Computed values

Task: estimate the TPSS result for calcium disilicide in Fm-3m.
Answer: DOS within ~0.2 eV of EF 0.403 states/eV per atom and mean Fermi velocity ⟨vF⟩ 5.709 10⁵ m/s

Task: estimate the vdW-DF-cx result for NbTi3Si4 in Pm.
Answer: DOS within ~0.2 eV of EF 0.485 states/eV per atom

Q: What does rSCAN give for Ag6ZnTl in P4/mmm (remark: doubtful: the k-mesh, or the interpolation on it, may be too coarse)?
A: The DOS within ~0.2 eV of EF is 0.278 states/eV per atom.

Q: What does rev-vdW-DF2 give for Zn2AgAl in F-43m (on the lattice of Li2AgAl)?
A: The DOS within ~0.2 eV of EF is 0.372 states/eV per atom and the mean Fermi velocity ⟨vF⟩ is 12.38 10⁵ m/s.

Q: What does PW91 give for beta-tungsten monoboride in Cmcm?
A: The DOS within ~0.2 eV of EF is 0.402 states/eV per atom and the mean Fermi velocity ⟨vF⟩ is 6.637 10⁵ m/s.

Q: What does r²SCAN give for Au3In4Sn2 in P-3m1 (P-3m1 order with 33% unlike pairs)?
A: The DOS within ~0.2 eV of EF is 0.329 states/eV per atom.

Task: estimate the LDA result for Ta4Ti2N3 in C2/m.
Answer: DOS within ~0.2 eV of EF 0.319 states/eV per atom

Task: estimate the PBEsol result for W3RuN4 in P3m1.
Answer: DOS within ~0.2 eV of EF 0.637 states/eV per atom

Q: What does revPBE give for KYPt2Bi2 in Pmm2?
A: The DOS within ~0.2 eV of EF is 0.300 states/eV per atom.

Experiment gives unstrained ScRu (B2, Pm-3m) a Young's modulus of 155 GPa.
Task: estimate the RPBE result for ScRu in Pm-3m (on the lattice of ScPt).
Answer: DOS within ~0.2 eV of EF 1.110 states/eV per atom, mean Fermi velocity ⟨vF⟩ 4.436 10⁵ m/s, GH 38.29 GPa, Young's modulus (Voigt–Reuss–Hill average) 100.9 GPa, elastic stiffness constant C11 168.6 GPa and elastic stiffness constant C12 53.63 GPa

Task: estimate the LDA result for ZnIr in Pm-3m.
Answer: DOS within ~0.2 eV of EF 0.877 states/eV per atom, mean Fermi velocity ⟨vF⟩ 4.743 10⁵ m/s, GH 105.5 GPa, Young's modulus (Voigt–Reuss–Hill average) 279.8 GPa, elastic stiffness constant C11 344.6 GPa and elastic stiffness constant C12 229.3 GPa

Q: What does PBEsol give for Pt2Ge3 in P-3m1 (lattice parameters set to Ni2Ge3 values)?
A: The DOS within ~0.2 eV of EF is 0.442 states/eV per atom.

Task: estimate the r²SCAN result for MnCoNi in P3m1 (-3% biaxial strain in the (0001) plane).
Answer: DOS within ~0.2 eV of EF 1.213 states/eV per atom, mean Fermi velocity ⟨vF⟩ 2.590 10⁵ m/s, spin polarisation near the Fermi level -25.67 % and largest local magnetic moment (spin contribution) 2.149 Bohr magnetons

Q: What does LAK give for HfMoCN in P3m1 (-3% biaxial strain in the (0001) plane, other dimensions held)?
A: The DOS within ~0.2 eV of EF is 0.332 states/eV per atom and the mean Fermi velocity ⟨vF⟩ is 3.789 10⁵ m/s.

Task: estimate the r²SCAN result for Zr2CN in P4/mmm (+1.2% biaxial strain in the (001) plane).
Answer: DOS within ~0.2 eV of EF 0.241 states/eV per atom and mean Fermi velocity ⟨vF⟩ 8.388 10⁵ m/s

Task: estimate the r²SCAN result for InAl2As2Bi in P3m1 (on the lattice of InAl2As2Sb).
Answer: DOS within ~0.2 eV of EF 0.107 states/eV per atom, GH 25.68 GPa, Young's modulus (Voigt–Reuss–Hill average) 67.59 GPa, elastic stiffness constant C11 96.15 GPa, elastic stiffness constant C12 42.71 GPa and elastic stiffness constant C13 38.16 GPa

Q: What does LDA give for Pt2IrNiSi4 in Pm (+3% strain along the [001] axis, no transverse cell relaxation)?
A: The DOS within ~0.2 eV of EF is 0.277 states/eV per atom.

Task: estimate the PBE result for Ti2Ta2Si3Ge in Pmm2 (+3.6% biaxial strain in the (001) plane).
Answer: DOS within ~0.2 eV of EF 0.536 states/eV per atom

Task: estimate the PBE result for Ti2S3Se in P3m1 (pressurized to 1 GPa).
Answer: DOS within ~0.2 eV of EF 0.235 states/eV per atom

Q: What does optB88-vdW give for In2Cu in Fm-3m (at 20 GPa)?
A: The DOS within ~0.2 eV of EF is 0.282 states/eV per atom and the mean Fermi velocity ⟨vF⟩ is 13.65 10⁵ m/s.

Task: estimate the r2SCAN+rVV10+SOC result for PbHgS2 in R-3m (lattice parameters set to CdHgS2 values).
Answer: DOS within ~0.2 eV of EF 0.153 states/eV per atom and mean Fermi velocity ⟨vF⟩ 5.211 10⁵ m/s

Q: What does r2SCAN+rVV10 give for MoReS3Se in P3m1?
A: The DOS within ~0.2 eV of EF is 0.403 states/eV per atom.

Q: What does PBE give for Ag2Cu3InSn2 in Pm?
A: The DOS within ~0.2 eV of EF is 0.308 states/eV per atom.

Task: estimate the LDA (VWN) result for VTaNbC3 in P3m1.
Answer: DOS within ~0.2 eV of EF 0.412 states/eV per atom